First-principles data

Calculations on DyNi4As2 in #136 with r2SCAN yield a shear modulus of 70 GPa and a Young's modulus of 184 GPa. Calculations on the Sc-Co-Ga compound Sc<sub>5</sub>CoGa<sub>2</sub> in Pbam with r2SCAN yield a shear modulus of 43 GPa and a Young's modulus of 109 GPa. With r2SCANh, we obtain for the indium gallium tin oxide InGa<sub>14</sub>SnO<sub>24</sub> in P1 a density of 6.05 g/cm³ and an energy above competing phases of 44 meV/atom. Calculations on the (101) surface of Ho-Pt compound HoPt in Pnma with r2SCAN yield a surface energy of 1.4 J/m².